First-principles data

With PBEsol, we obtain for Cd on the Ti site in intermetallic Ti$_2$Ag (I4/mmm) (1 in 18) an electronic DOS in a window of about ±0.4 eV centered on the Fermi energy of 0.795 states/eV per atom.
Calculations on Ta on the Nb site in KSrNb$_2$O$_6$F (Immm) (1 in 8) with HISS yield a calculated largest energy gap near the Fermi level of 4.227 eV and a calculated occupied-unoccupied gap of 4.227 eV.